CsNpRuS$_{3}$ [P2$_{1}$/m, monoclinic] by r2SCAN+rVV10 => formation enthalpy -1.3 eV/atom
Tl3Zn2VF9 [P-3m1] by r2SCAN+U => Zn–F nearest-neighbor distance 2.05 Å, V–F nearest-neighbor distance 2.11 Å, Tl–F nearest-neighbor distance 2.92 Å
Rb4AsCl [I41/amd] by r2SCAN+rVV10 => average Bader volume of Rb 34.3 Å3, average Bader volume of As 66.7 Å3, average Bader volume of Cl 42.7 Å3
KAc$_{2}$NbO$_{6}$ [C2/m, monoclinic] by DFT-r2SCAN => Nb 4d PDOS per atom integrated over occupied states 2.6, VBM-referenced center of mass of the occupied Nb 4d partial DOS -3.15 eV, O 2p PDOS per atom integrated over occupied states 4.8, VBM-referenced center of mass of the occupied O 2p partial DOS -1.64 eV
Hf$_{2}$SeS$_{2}$ [Immm, orthorhombic] by DFT-r2SCAN => bulk modulus B$_{0}$ 87 GPa
La$_{2}$In$_{3}$Sn [Pmm2, orthorhombic] by DFT-r2SCAN => In 5p PDOS per atom integrated over occupied states 2.2, band center ε_5p − E$_{F}$ of occupied In states -2.55 eV, Sn 5s PDOS per atom integrated over occupied states 1.2, band center ε_5s − E$_{F}$ of occupied Sn states -8.03 eV, Sn 5p PDOS per atom integrated over occupied states 2.8, band center ε_5p − E$_{F}$ of occupied Sn states -2.73 eV
La$_{2}$CuAl [Imm2, orthorhombic] by DFT-r2SCAN => density of states at the Fermi energy 0.82 per eV per atom
Sr$_{2}$Co(PO$_{4}$)$_{2}$ [P2$_{1}$/c, monoclinic] by DFT-HSE06 => computed VBM–CBM gap 4.9 eV
Ag$_{2}$As$_{2}$Se$_{5}$ [C2/m, monoclinic] by r2SCAN+rVV10 => imaginary part of the interband dielectric function at 0.5 eV 16, imaginary part of the interband dielectric function at 0.75 eV 11, imaginary part of the interband dielectric function at 1 eV 11, imaginary part of the interband dielectric function at 1.25 eV 8.7, imaginary part of the interband dielectric function at 1.5 eV 9.5, imaginary part of the interband dielectric function at 2 eV 7.0
Sr2CuGa7 [P-4m2] by DFT-r2SCAN => computed VBM–CBM gap 0.0 eV
ScTi3Sn2N2 [P3m1] by DFT-r2SCAN => average interband ε₂ between 800 and 2500 nm 30
C$_{16}$H$_{18}$N$_{2}$O [P$\bar{1}$, triclinic] by r2SCAN+rVV10 => Bader partial charge averaged over C sites 0.16 e, Bader partial charge averaged over H sites 0.07 e, Bader partial charge averaged over O sites -1.17 e, Bader partial charge averaged over N sites -1.32 e
ordered NaNbSe$_{1.5}$S$_{0.5}$ [P3m1, trigonal] by DFT-r2SCAN => m$_{e}$* (DOS) 2.1 m₀, effective density of states in the conduction band at 300 K 7.8e+19 cm^-3, energy offset of the second conduction band from the first 0.50 eV, hole effective mass m$_{h}$* 0.72 m₀, hole DOS effective mass 0.72 m₀, effective density of states in the valence band at 300 K 1.5e+19 cm^-3
Sc$_{2}$MgMnC [P4/mmm, tetragonal] by DFT-r2SCAN => unscreened Drude plasma energy 2.59 eV, minimum unscreened plasma energy over polarizations 2.51 eV, lowest plasmon energy 13.78 eV, solar absorptivity of the opaque material 51 %, daylight transmission at 10 nm thickness 30 %, width of the hyperbolic frequency range 0.00 eV
La$_{2}$MnPt$_{4}$Ge$_{3}$ [P$\bar{4}$m2, tetragonal] by DFT-r2SCAN => net spin moment 0.0 μB per atom
PtCuGa$_{2}$ [P$\bar{1}$, triclinic] by DFT-r2SCAN => DOS at the Fermi level (SOC included) 0.28 per eV per atom